DFT results

Q: What does DFT-HSE06 give for Ni12AlP3 in P4/mmm (-0.8% biaxial strain in the (100) plane)?
A: The calculated energy gap is 0.00 eV.

Q: What does GW (G₀W₀@r2SCAN) give for Mg4Sn3S7 in Imm2?
A: The calculated energy gap is 0.65 eV.

Q: What does DFT-r2SCAN give for CeNi2P2 in I4/mmm (+1.6% biaxial strain in the (100) plane)?
A: The calculated energy gap is 0.00 eV.

Q: What does SOGGA11 give for orthorhombic PbHg₂S₂Se in Cmc2₁?
A: The calculated energy gap is 1.68 eV.

Q: What does r2SCANh give for rhombohedral Rb₄BeAsP in R3m?
A: The calculated energy gap is 1.62 eV.

Task: estimate the DFT-r2SCAN result for orthorhombic YbRuIn₂ in Cmcm.
Answer: calculated energy gap 0.00 eV

Q: What does HSE06+D3(BJ) give for trigonal Li₂TeCl₆ in P-31c?
A: The calculated energy gap is 3.75 eV.

Q: What does GAM give for monoclinic GeF₄ in C2/c ((010) plane strained biaxially by +1%)?
A: The calculated energy gap is 5.90 eV.

Task: estimate the DFT-HSE06 result for TaZn7 in Fm-3m (+1.5% uniaxial strain along [111]).
Answer: calculated energy gap 0.00 eV

Q: What does GW (G₀W₀@PBE) give for β-quartz SiO₂ (uniaxial strain ε = +2.4% along [0001])?
A: The calculated energy gap is 8.67 eV.
Experiment gives unstrained SiO2 (phase not stated) a band gap of 8.95 eV.

Task: estimate the DFT-HSE06 result for rhombohedral KBrF₂ in R-3m.
Answer: calculated energy gap 4.36 eV

Q: What does DFT-r2SCAN give for orthorhombic Ga₂AlP₃ in C222?
A: The calculated energy gap is 1.90 eV.

Task: estimate the LC-ωPBE result for triclinic C₇H₉NO₆S in P-1 (P = 1 GPa).
Answer: calculated energy gap 9.23 eV

Q: What does DFT-PBEsol give for monoclinic Sr₂RuCuZn₆ in C2/m ((001) plane strained biaxially by +2%)?
A: The calculated energy gap is 0.00 eV.

Q: What does HSE06@PBE give for hexagonal SiP₂O₇ in P6₃/m ((0001) plane strained biaxially by +2%)?
A: The calculated energy gap is 7.95 eV.

Task: estimate the DFT (LDA) result for tetragonal In₃Ga₂Sb₄As in I-4m2.
Answer: calculated energy gap 0.00 eV